Calculations on VAlSr<sub>2</sub>O<sub>6</sub> in Fm-3m with DFT (r2SCAN) yield an elastic-constant Debye temperature T<sub>D</sub> of 720.1 K.